Task: estimate the PBE result for Ni5 Pr1 Sn1 (P6<sub>3</sub>/mmc).
Answer: enthalpy of formation -0.32 eV/atom

Q: What does PBEsol give for Sc<sub>2</sub>CH<sub>2</sub> (I-4m2)?
A: The enthalpy of formation is -0.24 eV/atom.